First-principles data

Within r²SCAN, a single C atom inserted into amorphous Mo₂C (single periodic cell, energetically preferred site, surrounded by Mo at 1.99, 2.02, 2.10, 2.13, 2.16 Å) (remark: a learned potential made the glass) is found to have a vibrational frequency of C in the fixed host (lowest of three modes) of 502 cm⁻¹, a vibrational frequency of C in the fixed host (middle of three modes) of 656 cm⁻¹ and a vibrational frequency of C in the fixed host (highest of three modes) of 746 cm⁻¹.